## Lu2TaNbO8 (space group No. 3)
HSE results
calculated lowest direct bandgap: 5.30 eV

## Cs2BiClF4 (space group No. 38)
HSE results
calculated lowest direct bandgap: 5.01 eV

## ZrI2 (zirconium diiodide) (space group No. 148)
r2SCAN+D3 results
calculated lowest direct bandgap: 0.45 eV
experiment: ZrI2 (α (β-MoTe2 type), P21/m): band gap 0.1 eV (approximate, electrical)

## UON (space group No. 131)
HSE results
calculated lowest direct bandgap: 1.65 eV

## K3NaPt2C4 (space group No. 186)
r²SCAN results
calculated lowest direct bandgap: 1.01 eV

## Ra4SrUO8 (space group No. 1)
HSE results
calculated lowest direct bandgap: 3.43 eV

## LiSrBi (space group No. 62)
HSEsol results
calculated lowest direct bandgap: 1.01 eV
ρ: 5.99 g/cm3
energy relative to competing phases: -83 meV per atom

## LiBS2 (lithium metathioborate) (space group No. 122)
HSE results
calculated lowest direct bandgap: 3.38 eV

## Cu2CdGeS4 (space group Cmc21)
HSE results
calculated lowest direct bandgap: 1.44 eV
experiment: Cu2CdGeS4 (wurtz-stannite, Pmn21): band gap 2.0 eV (300 K, average or recommended value)

## wolframite-type MnReO4 (space group No. 13)
HSE results
calculated lowest direct bandgap: 0.85 eV

## Cs2PbSn (space group No. 59)
r²SCAN results
calculated lowest direct bandgap: 1.29 eV

## K3VO4 (potassium orthovanadate) (space group No. 121)
HSE results
calculated lowest direct bandgap: 5.26 eV

## CaCuBi (space group No. 186)
HSE results
calculated lowest direct bandgap: 0.28 eV
ρ: 6.90 g/cm3

## CsNaTiO3 (space group No. 63)
GGA-PBE results
calculated lowest direct bandgap: 3.50 eV

## InGaAl2P4 (space group No. 121)
HSE results
calculated lowest direct bandgap: 2.43 eV

## NaAgWO4 (space group No. 91)
HSE results
calculated lowest direct bandgap: 4.09 eV
calculated Eg^SOC: 4.06 eV
ρ: 6.26 g/cm3
energy relative to competing phases: 5 meV per atom

## Na2LuBiS4 (space group No. 166)
HSE results
calculated lowest direct bandgap: 2.61 eV

## NaBaBi (space group No. 189)
HSE results
calculated lowest direct bandgap: 0.90 eV
calculated Eg^SOC: 0.45 eV

## RbGeBr3 (space group Pna21)
HSE results
calculated lowest direct bandgap: 2.52 eV

## CuBr (copper(I) bromide) (space group No. 215)
r2SCAN+D4 results
calculated lowest direct bandgap: 1.69 eV
experiment: CuBr (γ, F-43m): band gap 2.91 eV (298 K, direct)

## LaPrN2 (space group No. 156)
HSE results
remark: 4f levels left out
calculated lowest direct bandgap: 2.41 eV

## HfAuIn (space group No. 216)
r²SCAN results
calculated lowest direct bandgap: 1.04 eV

## Fe2WO6 (space group No. 98)
GGA-PBE results
calculated lowest direct bandgap: 0.97 eV

## Gd2CdS4 (space group I-42d)
GGA-PBE results
calculated lowest direct bandgap: 1.51 eV